{"formula": "PtNiCu2", "sg": "I4/mmm", "case": "Fe substituting for Ni, 1 in 8", "xc": "MACE-MPA-0 (machine-learned potential)", "substitutional energy [eV]": -0.03}